## bare Ru(0001) slab, reaction [C4H10O3Si]* + Ru(tmm)(CO)3 → [C4H10O3Si]Ru(tmm)(CO)2* + CO (Ru(tmm)(CO)3 = tricarbonyl(trimethylenemethane)ruthenium) at a full inhibitor layer of butyltrihydroxysilane (bound by Si(nBu)(OH)3 → SiC4H11O3* + ½ H2; 5.1 per nm²), less one molecule per cell,, lateral cell area 1.57 nm², under 10 Pa of gas
transition-state theory on rev-vdW-DF2//r²SCAN+rVV10 results
remark: not checked against measurements; the reference layer relaxed to a lower form; with estimated vibrations
log10 of the net rate per site in s⁻¹ at 150 °C, for this reaction in the absence of competing ones: -25.3
log10 of the net rate per site in s⁻¹ at 250 °C, for this reaction in the absence of competing ones: -20.7
log10 of the net rate per site in s⁻¹ at 350 °C, for this reaction in the absence of competing ones: -17.5

## bare W(110), ZrCl4 adsorbed on a full inhibitor layer of aniline (bound by aniline → C6H6N* + ½ H2; 2.7 per nm²), 1.48 nm² cell, gas at 10 Pa
transition-state theory on r²SCAN+rVV10 results
remark: not checked against measurements; with estimated vibrations
log10 of the equilibrium fractional coverage by the intact molecule at 250 °C, ignoring reactions: -6.8

## bare Mo(110) slab, reaction C8H20NSi* → CH2* + C7H18NSi* at a full inhibitor layer of butyl(dimethylamino)dimethylsilane (bound by SiMe2(nBu)(NMe2) → SiC8H20N* + ½ H2; 2.0 per nm²), surface cell area 1.54 nm²
r²SCAN+rVV10 results
remark: an unconfirmed saddle
Si–C separation at the saddle point for the bond that breaks: 1.99 Å
lower limit of the transition-state imaginary frequency: 72 cm⁻¹

## OH-terminated amorphous HfO2 (6.7 OH nm⁻²), reaction [C4H10O3Si]H* + Hf(NMe2)4 → [C4H10O3Si]Hf(NMe2)3* + HNMe2 (Hf(NMe2)4 = tetrakis(dimethylamido)hafnium) at a full inhibitor layer of butyltrihydroxysilane (bound by Si(nBu)(OH)3 + OH* → SiC4H11O3* + H2O; 4.2 per nm²), surface cell area 1.19 nm²
r²SCAN+rVV10 results
remark: one patch of a glass that a learned potential made; the reference layer relaxed to a lower form
Bader partial charge on the reacting O atom in the transition-state structure: -1.57 e
Bader partial charge on the reacting H atom in the transition-state structure: 0.50 e
Bader partial charge on the reacting Hf atom in the transition-state structure: 2.40 e
Bader partial charge on the reacting N atom in the transition-state structure: -1.23 e

## bare Cu(111) slab, bis(ethylcyclopentadienyl)ruthenium adsorbed on a full inhibitor layer of butylsilane (bound by SiH3(nBu) → SiC4H11* + ½ H2; 6.1 per nm²), lateral cell area 1.48 nm², under 10 Pa of gas
transition-state theory on r²SCAN+rVV10 results
remark: not checked against measurements; with estimated vibrations
log10 of the equilibrium fractional coverage by the intact molecule at 250 °C, ignoring reactions: -10.8

## bare TiN(100), Mo(CO)6 adsorbed on a full inhibitor layer of 3-hexyne (bound by hexyne → C6H9* + ½ H2; 2.8 per nm²), 1.78 nm² cell, gas at 10 Pa
transition-state theory on r²SCAN+rVV10 results
remark: not checked against measurements; its electronic state is in doubt; with estimated vibrations
log10 of the equilibrium fractional coverage by the intact molecule at 250 °C, ignoring reactions: -8.1

## pair of bare Cu(111) and, as its reference, amorphous SiO2 with 4.1 OH/nm², initial uptake of tetraisopropoxohafnium with no inhibitor, precursor gas at 10 Pa
transition-state theory on rev-vdW-DF2//r²SCAN+rVV10 (no better than guessing on published processes) results
remark: this method missed its lab check on sticking probabilities; first steps on ideal surfaces, not a film's selectivity; one patch of a glass that a learned potential made; the limits are for a further step that takes 1 s or no time; the slab has a lower form; this approach missed its lab check on selectivity; uptake on Cu(111) may be too high
lower limit of log10 of the uptake-rate ratio Cu(111)/SiO2 at 150 °C: -1.2
lower limit of log10 of the uptake-rate ratio Cu(111)/SiO2 at 250 °C: -2.4
lower limit of log10 of the uptake-rate ratio Cu(111)/SiO2 at 350 °C: -3.0

## OH-terminated amorphous Al2O3 (7.2 OH nm⁻²), reaction O-H* + MoF6 → O-MoF5* + HF at a full inhibitor layer of ethanol (bound by EtOH + OH* → C2H5O* + H2O; 5.4 per nm²), lateral cell area 1.11 nm², under 10 Pa of gas
transition-state theory on rev-vdW-DF2//r²SCAN+rVV10 results
remark: not checked against measurements; from a constrained structure, not a true saddle; one patch of a glass that a learned potential made; the slab has a lower form; with estimated vibrations
log10 of the net rate per site in s⁻¹ at 250 °C, for this reaction in the absence of competing ones: -3.7
log10 of the net rate per site in s⁻¹ at 400 °C, for this reaction in the absence of competing ones: -3.1
log10 of the net rate per site in s⁻¹ at 550 °C, for this reaction in the absence of competing ones: -2.6

## methylated amorphous SiO2 (a model of SiOCH), with 2.8 Si-CH3 and 1.4 OH per nm², carrying the product of O-H* + CoCp2 → O-Co(C5H5)* + CpH, reaction Co(C5H5)* + H2 → CoH* + CpH, lateral cell area 1.45 nm², under 10 Pa of gas
transition-state theory on ωB97M-V//r²SCAN+rVV10 results
remark: not checked against measurements; a spin crossing wasn't calculated; one patch of a glass that a learned potential made; the precursor's own reaction is doubtful; the product can fall back, so it assumes a further step that takes 1 s; the slab may have a lower form
log10 of the net rate per site in s⁻¹ at 150 °C, for this reaction in the absence of competing ones: -16.0
log10 of the net rate per site in s⁻¹ at 250 °C, for this reaction in the absence of competing ones: -11.6
log10 of the net rate per site in s⁻¹ at 350 °C, for this reaction in the absence of competing ones: -9.1
log10 of the net rate per site in s⁻¹ at 450 °C, for this reaction in the absence of competing ones: -7.6

## clean distorted cubic-phase TaN(100), HfCl4 adsorbed on a full inhibitor layer of (dimethylamino)trimethylsilane (bound by SiMe3(NMe2) → SiC5H14N* + ½ H2; 1.9 per nm²), less one molecule per cell,, lateral cell area 1.54 nm², under 10 Pa of gas
transition-state theory on rev-vdW-DF2//r²SCAN+rVV10 results
remark: not checked against measurements; its electronic state is in doubt; the ideal slab's distortion is peculiar to this cell; with estimated vibrations
log10 of the equilibrium fractional coverage by the intact molecule at 250 °C, ignoring reactions: 0.0

## Ge(100)-(2×1) with H-Ge-Ge-H surface dimers (one H per dimer atom), reaction Ge-H* + aniline → Ge-NHPh* + H2, surface cell area 1.28 nm²
r²SCAN+rVV10 results
remark: not checked against measurements
reaction energy before product desorption, relative to the separated reactants: -0.07 eV
overall reaction energy, separated reactants to separated products: -0.02 eV
energy required to desorb the gaseous product: 0.05 eV

## Si(100)-(2×1) with Cl-Si-Si-Cl surface dimers (one Cl per dimer atom), reaction SnCl4 → SnCl3* + Cl* (opening one of the surface's Si-Si bonds), surface cell area 1.18 nm²
HSE06-D3(BJ)//r²SCAN+rVV10 results
remark: r2SCAN+rVV10 missed its lab check on barriers; an approximate top, which may be no true saddle; its electronic state is in doubt
energy barrier with respect to the adsorbed state: 2.14 eV
transition-state energy referenced to the reactants at infinite separation: 1.73 eV